Calculated properties

We ran r2SCAN+U on triclinic KCuP₃O₉ (space group P1) and found that its magnetic polarization J is 0.056 T.

We ran r²SCAN on orthorhombic KBi₃O₄Cl₂ (space group Cmcm) and found that its CBM effective mass is 0.46 m_e.